Simulation summary

A F dopant on an O site in Ge$_2$SiO$_6$ (space group C2/c) (crystallographic site 8f, atomic coordinates (0.1, 0.17, 0.16)) was studied in HSE06 hybrid DFT, where its donor level (0/1+) above E$_v$ equals 3.73 eV, its donor level (0/1+) below E$_c$ equals 2.17 eV, its acceptor level (1-/0) above E$_v$ equals 4.18 eV and its acceptor level (1-/0) below E$_c$ equals 1.72 eV.
Within HSE06 hybrid DFT, Sr on the W site in WSrON$_2$ (space group P1) (Wyckoff position 1a (0.64, 0.62, 0.11)) (remark: further charges may be stable) is found to have an acceptor level (1-/0) above E$_v$ of 0.57 eV, an acceptor level (1-/0) below E$_c$ of 0.84 eV, a double acceptor level (2-/1-) above E$_v$ of 0.87 eV, a double acceptor level (2-/1-) below E$_c$ of 0.54 eV, a transition level (4-/2-) above E$_v$ of 1.40 eV and a transition level (4-/2-) below E$_c$ of 0.01 eV.
A La dopant on a Hg site in CdHg$_2$MgTe$_4$ (space group I-42m) was studied in r²SCAN+rVV10 with HSE06 band edges, where its donor level (0/1+) above E$_v$ equals 1.11 eV and its donor level (0/1+) below E$_c$ equals 0.01 eV.
A N dopant on a Te site in BaTe$_2$ (space group I4/mcm) was studied in r²SCAN+rVV10 with HSE06 band edges, where its acceptor level (1-/0) above E$_v$ equals 0.24 eV and its acceptor level (1-/0) below E$_c$ equals 0.88 eV.
Within r²SCAN with HSE06 band edges, the Ti interstitial in 4H-SiC is found to have a transition level (3+/4+) above E$_v$ of 0.45 eV, a transition level (3+/4+) below E$_c$ of 2.69 eV, a triple donor level (2+/3+) above E$_v$ of 0.85 eV, a triple donor level (2+/3+) below E$_c$ of 2.29 eV, a double donor level (1+/2+) above E$_v$ of 1.97 eV and a double donor level (1+/2+) below E$_c$ of 1.18 eV.
A F dopant on an O site in Al$_2$Ca$_2$O$_5$ (space group Fmmm) (crystallographic site 8f, atomic coordinates (0.25, 0.25, 0.25)) was studied in HSE06 hybrid DFT, where its transition level (1-/1+) above E$_v$ equals 4.93 eV and its transition level (1-/1+) below E$_c$ equals 0.23 eV.
Within r²SCAN with HSE06 band edges, a N dopant on an O site in BaZrB$_2$O$_6$ (space group R-3) is found to have a donor level (0/1+) above E$_v$ of 1.17 eV, a donor level (0/1+) below E$_c$ of 4.89 eV, an acceptor level (1-/0) above E$_v$ of 2.46 eV and an acceptor level (1-/0) below E$_c$ of 3.60 eV.
An Al vacancy defect in Al$_2$O$_3$ (space group Pbcn) was studied in r²SCAN with HSE06 band edges, where its triple acceptor level (3-/2-) above E$_v$ equals 3.29 eV and its triple acceptor level (3-/2-) below E$_c$ equals 4.20 eV.
O vacancy in Ba3Sc(CO3)F7 (space group Cmcm) (site 8g at 0.1 0.59 0.25) was studied in DD-RSH-CAM (remark: further charges may be stable), where its double acceptor level (2-/1-) above E$_v$ equals 9.47 eV and its double acceptor level (2-/1-) below E$_c$ equals 0.98 eV.
Interstitial O in Sr$_4$As$_2$O (space group I4/mmm) was studied in HSE06 hybrid DFT (remark: further charges may be stable), where its transition level (2-/0) above E$_v$ equals 0.85 eV and its transition level (2-/0) below E$_c$ equals 0.98 eV.
A Mg dopant on an Al site in SnAl$_4$Se$_7$ (space group Pc) (Wyckoff position 2a (0.5, 0.07, 0.0)) was studied in r²SCAN+rVV10 with HSE06 band edges, where its acceptor level (1-/0) above E$_v$ equals 0.73 eV and its acceptor level (1-/0) below E$_c$ equals 2.48 eV.
A Ti dopant on a Ta site in baddeleyite-type TaON was studied in DD-RSH-CAM, where its triple donor level (2+/3+) above E$_v$ equals 0.84 eV and its triple donor level (2+/3+) below E$_c$ equals 2.55 eV.